GGA-PBEsol gives Hf3Pd4Ge2Si2 [C2/m] a density of states within about 0.4 eV of the Fermi level of 0.325 states/eV per atom.